DFT results

When an ordered monolayer of the alkene C8H8 (Ge-H* + R-CH=CH2 → Ge-CH2CH2R*, R = phenyl) on H/Ge(111) (1 ML, on-top sites) is calculated with BEEF-vdW on rev-vdW-DF2 geometries (remark: this kind of calculation missed its lab check), the energetically most favourable coverage on a per-molecule basis, of 3.61 and 4.81 is 3.61 molecules/nm².
We ran rev-vdW-DF2 on an ordered monolayer of the thiol C6HF5S (R-SH → RS* + ½ H2, R = pentafluorophenyl) on bare Al(111) (remark: this kind of calculation missed its lab check) and found that its molecular areal density of lowest energy per molecule (candidates 2.9, 3.63 and 4.15) is 2.90 molecules/nm².
We ran r²SCAN+rVV10 on rev-vdW-DF2 geometries on an ordered monolayer of the carboxylic acid C9H18O2 (R-COOH → RCOO* + ½ H2, R = octyl) on pristine Rh(111) (remark: this kind of calculation missed its lab check) and found that its molecular areal density of lowest energy per molecule (candidates 4.02, 4.6 and 5.36) is 4.02 molecules/nm².
We ran rev-vdW-DF2 on an ordered monolayer of the amine C12H27N (R-NH2 → RNH2*, R = dodecyl) on pristine Ru(10-10) (remark: this kind of calculation missed its lab check) and found that its energetically most favourable coverage on a per-molecule basis, of 3.49 and 4.36 is 3.49 molecules/nm².
We ran BEEF-vdW on rev-vdW-DF2 geometries on an ordered monolayer of the carboxylic acid C19H38O2 (R-COOH → RCOO* + H*, R = octadecyl, H* on a surface anion) on bare RuO2(110) surface (remark: this kind of calculation missed its lab check; r2SCAN+rVV10's magnetism here may be an artefact; at one density or more, not every molecule is bonded to the surface; at one density or more, protons moved, so the layer isn't quite the equation's product; at one density or more, without spin, though the layer may be magnetic) and found that its molecular areal density of lowest energy per molecule (candidates 2.55, 3.4 and 5.1) is 2.55 molecules/nm².
We ran BEEF-vdW on rev-vdW-DF2 geometries on an ordered monolayer of the alkyne C8H6 (R-C≡CH → RCC* + ½ H2, R = phenyl) on bare Au(111) (remark: this kind of calculation missed its lab check; without the herringbone reconstruction) and found that its molecular areal density of lowest energy per molecule (candidates 3.43, 3.92 and 4.58) is 4.58 molecules/nm².
When an ordered monolayer of the silanetriol C10H7F17O3Si (O-H* + R-Si(OH)3 → O-Si(OH)2R* + H2O, R = 1H,1H,2H,2H-perfluorodecyl) on hydroxylated monoclinic HfO2(001), with 7.6 bridging OH per nm² is calculated with BEEF-vdW on rev-vdW-DF2 geometries (remark: this kind of calculation missed its lab check; the silanes aren't cross-linked), the energetically most favourable coverage on a per-molecule basis, of 2.53 and 3.79 is 3.79 molecules/nm².
We ran rev-vdW-DF2 on an ordered monolayer of the thiol C12H10S (R-SH → RS* + ½ H2, R = biphenyl-4-yl) on pristine Co(0001) (remark: this kind of calculation missed its lab check) and found that its molecular areal density of lowest energy per molecule (candidates 3.17, 3.81 and 4.76) is 3.17 molecules/nm².
When an ordered monolayer of the phosphonic acid C4H11O3P (R-PO(OH)2 → RPO3H* + ½ H2, R = butyl) on pristine Cu(110) is calculated with BEEF-vdW on rev-vdW-DF2 geometries (remark: this kind of calculation missed its lab check), the molecular areal density of lowest energy per molecule (candidates 3.19, 3.72 and 4.46) is 3.72 molecules/nm².
We ran r²SCAN+rVV10 on rev-vdW-DF2 geometries on an ordered monolayer of the carboxylic acid C7H6O2 (R-COOH → RCOO* + ½ H2, R = phenyl) on bare TiC(100) surface (remark: this kind of calculation missed its lab check) and found that its molecular areal density of lowest energy per molecule (candidates 3.06, 3.57 and 4.29) is 4.29 molecules/nm².
We ran optB88-vdW on rev-vdW-DF2 geometries on an ordered monolayer of the alcohol C8H18O (R-OH → RO* + H*, R = octyl, H* on a surface anion) on clean hexagonal La2O3(0001) (remark: this kind of calculation missed its lab check; at one density or more, includes a rearrangement of the surface) and found that its molecular areal density of lowest energy per molecule (candidates 2.99, 3.74 and 4.99) is 3.74 molecules/nm².
When an ordered monolayer of the carboxylic acid C12H22O2 (R-COOH → RCOO* + H*, R = undec-10-enyl, H* on a surface anion) on clean rutile TiO2 (110) surface is calculated with optB88-vdW on rev-vdW-DF2 geometries (remark: this kind of calculation missed its lab check; sensitive to the slab's thickness; at one density or more, not every molecule is bonded to the surface; at one density or more, protons moved, so the layer isn't quite the equation's product), the molecular areal density of lowest energy per molecule (candidates 2.61, 3.49 and 5.23) is 2.61 molecules/nm².
When an ordered monolayer of the carboxylic acid C19H38O2 (R-COOH → RCOO* + H*, R = octadecyl, H* on a surface anion) on bare tetragonal SrTiO3(001), SrO-ended is calculated with optB88-vdW on rev-vdW-DF2 geometries (remark: this kind of calculation missed its lab check), the energetically most favourable coverage on a per-molecule basis, of 3.3 and 4.95 is 3.30 molecules/nm².
We ran optB88-vdW on rev-vdW-DF2 geometries on an ordered monolayer of the carboxylic acid C12H24O3 (R-COOH → RCOO* + ½ H2, R = 11-hydroxyundecyl) on pristine Ni(111) (remark: this kind of calculation missed its lab check) and found that its molecular areal density of lowest energy per molecule (candidates 3.85, 4.81 and 5.5) is 4.81 molecules/nm².
When an ordered monolayer of the alkyne C6H10 (Si-H* + R-C≡CH → Si-CH=CHR*, R = butyl) on Si(110), with one H on each top Si atom is calculated with optB88-vdW on rev-vdW-DF2 geometries (remark: this kind of calculation missed its lab check), the energetically most favourable coverage on a per-molecule basis, of 3.19 and 4.79 is 3.19 molecules/nm².
When an ordered monolayer of the carboxylic acid C7H5F9O2 (R-COOH → RCOO* + H*, R = 1H,1H,2H,2H-perfluorohexyl, H* on a surface anion) on clean monoclinic ZrO2(-111) is calculated with r²SCAN+rVV10 on rev-vdW-DF2 geometries (remark: this kind of calculation missed its lab check), the energetically most favourable coverage on a per-molecule basis, of 2.25 and 3.38 is 2.25 molecules/nm².